Simulation summary

At the r2SCAN+rVV10 level, Cs2SrGeCl6 (Fm-3m) shows a mean Bader charge on cesium atoms of 0.89 e, a mean Bader charge on strontium atoms of 1.59 e, a mean Bader charge on germanium atoms of 1.22 e and a mean Bader charge on chlorine atoms of -0.77 e.

At the DFT-r2SCAN level, Hf3V8W (P3m1) shows a mean Bader charge on hafnium atoms of 1.03 e, a mean Bader charge on vanadium atoms of -0.24 e and a mean Bader charge on tungsten atoms of -1.16 e.

According to DFT-r2SCAN, Li8As2Se (Immm) has a mean Bader charge on lithium atoms of 0.86 e, a mean Bader charge on arsenic atoms of -2.53 e and a mean Bader charge on selenium atoms of -1.84 e.

According to DFT-r2SCAN, PtAu(SO4)2 (C2/m) has a mean Bader charge on platinum atoms of 1.56 e, a mean Bader charge on gold atoms of 0.67 e, a mean Bader charge on sulfur atoms of 4.05 e and a mean Bader charge on oxygen atoms of -1.29 e.

At the DFT-r2SCAN level, ScZrN2 (P4/mmm) shows a mean Bader charge on scandium atoms of 1.80 e, a mean Bader charge on zirconium atoms of 2.09 e and a mean Bader charge on nitrogen atoms of -1.94 e.

At the DFT-r2SCAN level, Ca3NiGa3Si2 (P-62m) shows a mean Bader charge on calcium atoms of 1.32 e, a mean Bader charge on nickel atoms of -0.74 e, a mean Bader charge on gallium atoms of -0.21 e and a mean Bader charge on silicon atoms of -1.29 e.

At the DFT-r2SCAN level, K2Ir(NH3)Cl5 (Pnma) shows a mean Bader charge on potassium atoms of 0.88 e, a mean Bader charge on iridium atoms of 1.08 e, a mean Bader charge on nitrogen atoms of -1.07 e, a mean Bader charge on hydrogen atoms of 0.44 e and a mean Bader charge on chlorine atoms of -0.61 e.

At the DFT-r2SCAN level, HgBeO2 (I-42d) shows a mean Bader charge on mercury atoms of 0.96 e, a mean Bader charge on beryllium atoms of 1.76 e and a mean Bader charge on oxygen atoms of -1.36 e.

According to DFT-r2SCAN, Y3Mg4Ni4 (Immm) has a mean Bader charge on yttrium atoms of 1.50 e, a mean Bader charge on magnesium atoms of 1.36 e and a mean Bader charge on nickel atoms of -2.49 e.

According to r2SCAN+U, Sr2NiMoO6 (P21/c) has a mean Bader charge on strontium atoms of 1.64 e, a mean Bader charge on nickel atoms of 1.38 e, a mean Bader charge on molybdenum atoms of 2.88 e and a mean Bader charge on oxygen atoms of -1.26 e.

At the DFT-r2SCAN level, AcNiSn2 (Cmcm) shows a mean Bader charge on actinium atoms of 1.63 e, a mean Bader charge on nickel atoms of -0.62 e and a mean Bader charge on tin atoms of -0.51 e.

At the DFT-r2SCAN level, NaPb2IrO6 (R3) shows a mean Bader charge on sodium atoms of 0.88 e, a mean Bader charge on lead atoms of 1.65 e, a mean Bader charge on iridium atoms of 2.11 e and a mean Bader charge on oxygen atoms of -1.05 e.

At the DFT-r2SCAN level, La2Ru3Si5 (Ibam) shows a mean Bader charge on lanthanum atoms of 1.50 e, a mean Bader charge on ruthenium atoms of -0.94 e and a mean Bader charge on silicon atoms of -0.04 e.

According to r2SCAN+rVV10, RbCd4As2P (R-3m) has a mean Bader charge on rubidium atoms of 0.76 e, a mean Bader charge on cadmium atoms of 0.54 e, a mean Bader charge on arsenic atoms of -0.91 e and a mean Bader charge on phosphorus atoms of -1.07 e.

According to DFT-r2SCAN, Ti2Ag (Cmcm) has a mean Bader charge on titanium atoms of 0.46 e and a mean Bader charge on silver atoms of -0.93 e.

According to r2SCAN+rVV10, Pb(H2SO4)(HSO4)2 (P-1) has a mean Bader charge on lead atoms of 1.65 e, a mean Bader charge on hydrogen atoms of 0.68 e, a mean Bader charge on sulfur atoms of 4.06 e and a mean Bader charge on oxygen atoms of -1.38 e.